Simulation summary

Pb3STe2 (P-3m1) by PBEsol => V/N 30.6 Å³ per atom
oxygen difluoride (Fm-3m) by RPA@r²SCAN => heat of formation 1.45 eV per atom
InGaSSe2 (P3m1), on the lattice of InSbSSe2 by HSE12s => calculated band gap Eg 0.68 eV
Co2AgSn4 (R-3m) by HSE06 (remark: without LO-TO splitting) => ω_max(Γ) 219 cm⁻¹
In3GaAl2Sb5P (Cm) by LAK => electron effective mass m* 0.05 m0
GaAlTe2 (gallium aluminum telluride) (P-6m2) by PET-OMAD-S+D3(BJ) (machine-learned potential) => V/N 28.2 Å³ per atom
Pb2CoVO6 (lead cobalt vanadium oxide) (Fm-3m), on the lattice of Pb2CoNbO6 by r2SCAN => electronic density of states near the Fermi level (within about 0.2 eV) 0.359 states/eV per atom, near-EF spin polarization -99.84 %, max. atomic spin moment ms 2.986 Bohr magnetons
Li2InAsI6 (R-3) by PBEsol => lowest zone-centre optic mode frequency (negative when imaginary) 42.59 cm⁻¹
gamma-Nb4N3, +6.75% shear strain between [001] and [100] by vdW-DF3-opt2 => electronic density of states near the Fermi level (within about 0.2 eV) 0.379 states/eV per atom
Zn2GeVP4 (I-4) by SevenNet-0 (machine-learned potential) => C44 21.33 GPa, Poisson's ratio (Voigt–Reuss–Hill average) 0.374, longitudinal wave velocity of the polycrystalline aggregate 4.822 km s⁻¹, transverse sound velocity vt of the polycrystalline aggregate 2.161 km s⁻¹, Debye temperature from elastic constants 265.2 K
As4SeO7 (P-1) by rev-vdW-DF2 => density ρ 4.002 g/cm³, average nearest-neighbor distance ⟨dNN⟩ 1.796 angstrom, cell length a 6.835 angstrom, cell length b 7.289 angstrom, c lattice constant 8.625 angstrom, mean distance between the As site and its first-shell neighbors 1.805 angstrom
Zr2WAg (P4/mmm) by LAK => electronic density of states near the Fermi level (within about 0.2 eV) 0.805 states/eV per atom, mean carrier speed at the Fermi energy 4.011 10⁵ m/s